Simulation summary

* SrPtAl2Si (I4mm), neutral Pt-on-Al antisite, 25-atom cell, from the pure elements: r2SCAN defect formation enthalpy ΔHf -0.2 eV
* (11-20) corundum-type Ti2O3 surface (No. 167), film 7.6 angstroms in thickness: r2SCAN+D3(BJ) γ_surf 1.7 J/m2
* ordered Hf0.25Zr0.5Ti0.25S2 (No. 3), 2D form, 2 layers thick: LDA electron affinity (EA) 5.8 eV
* KRbCoF6 (F-43m): TM (remark: doubtful) E_f -2.4 eV atom⁻¹
* SnSb2Te4 (No. 166), Mo atom occupying a Sn lattice site, 1/4 substitution: r2SCAN+rVV10 ΔE_sub 1.7 eV
* (010) Zr2VCN2 surface (No. 44), film 4.5 angstroms in thickness: r2SCAN electron work function 2.5 eV
* Cu2ZnSiSTe3 (No. 8), Cd atom occupying a Zn lattice site, 1/4 substitution: r2SCAN ΔE_sub 0.1 eV
* Y5ScAs3Te3 (No. 8): MACE-MPA-0 (machine-learned potential) polycrystalline transverse sound velocity 2.660 km/s, θD from the mean sound velocity 295.2 K
* Hf4InGaN2 (P-6m2), (11-20) surface, 8.0 Å film: HSE06 electron work function 3.4 eV
* Ta3Zn2N (No. 213), Zr atom occupying a Ta lattice site, 1/12 substitution: PBEsol ΔE_sub -0.3 eV
* ScNbGe, (001) film, about 7 Å thick (on the ordered crystal's own axes), with La for the outermost Sc: PBEsol calculated band gap 0.0 eV
* TaSe3 (No. 11), Sr atom occupying a Ta lattice site (site 1 of 2), 1/12 substitution: HSE06 (remark: doubtful: it includes the strain energy of another functional's geometry) ΔE_sub 0.8 eV
* W3Mo3Al2 (R32), (10-10) surface, 10.1 Å film: r2SCAN nearest-neighbor distance averaged over all atoms 2.536 Å, slab thickness between the outermost nuclei 8.677 Å, separation of the closest pair of atoms 2.440 Å
* BaSrNiO4 (No. 63): r2SCAN-L DOS within ~0.4 eV of EF 0.874 states/eV per atom, spin polarization near the Fermi level -16.72 %, maximum spin magnetic moment on a single atom 0.396 μB
* LaPdAg2In4 (R-3m), (10-10) surface, 4.0 Å film: MACE-MPA-0 (machine-learned potential) γ_surf 0.8 J/m2
* CaPd6In6 (No. 12): HSE06 DOS within ~0.4 eV of EF 0.390 states/eV per atom